- one Cr atom on free-standing monolayer 1H-MoS2 with three empty S columns about one ring, where it lands: r2SCAN+rVV10 (remark: this method missed its lab check) magnitude of z relative to the sheet midplane 1.71 Å